{"formula": "amorphous InGaZnO4", "case": "Ga atom (bonded to 4 O at 1.84 to 1.90 Å), defect-free, quenched sample 4", "xc": "DFT-r2SCAN", "remark": "such values missed their lab check; a learned potential made the glass", "⁷¹Ga quadrupolar coupling constant C_Q [MHz]": -19.3, "asymmetry η_Q of the quadrupole coupling tensor": 0.59}
{"formula": "amorphous In-Ga-Zn oxide (In:Ga:Zn = 2:1:1)", "case": "Ga atom (neighbours O at 1.83, 1.88 and 1.89 Å; H at 1.71 Å; nearest metal Zn at 2.63 Å; 1.71 Å from the defect) at an O vacancy holding two H (charge +2; as one H on metal and a hydroxyl; the missing O was bonded to 1 In, 1 Ga and 1 Zn; nearest metals Ga at 1.8 Å, Zn at 2.1 Å, In at 2.1 Å, Ga at 3.0 Å and Zn at 3.6 Å)", "xc": "DFT-r2SCAN", "remark": "such values missed their lab check; a learned potential made the glass; includes a lasting rearrangement of the glass", "⁷¹Ga quadrupolar coupling constant C_Q [MHz]": 18.9, "asymmetry η_Q of the quadrupole coupling tensor": 0.65}